According to r2SCAN meta-GGA, Sr₂ZnTaO₆ in P2₁/c has a calculated band gap Eg of 0.00 eV.

At the r2SCAN meta-GGA level, Nb₁₀Ge₆B in P3̄1m shows a calculated band gap Eg of 0.00 eV.

At the HSE06 hybrid DFT level, Pd₃Pt in Cmmm shows a calculated band gap Eg of 0.00 eV.

At the r2SCAN+U+rVV10 level, nickelous sulfate (NiSO₄) in P2₁/m shows a calculated band gap Eg of 3.85 eV.

According to HSE06 hybrid DFT, TbDyNBrCl₂ in C2/m (remark: 4f levels left out) has a calculated band gap Eg of 2.81 eV.

According to HSE06 hybrid DFT, Rb₂MnBr₄ in I4/mmm has a calculated band gap Eg of 4.62 eV.

According to r2SCAN meta-GGA, Cs3Cr2O8H in C2/c has a calculated band gap Eg of 3.29 eV.

According to HSE06 hybrid DFT, Ca2ZrWO6 in P21/c has a calculated band gap Eg of 1.38 eV.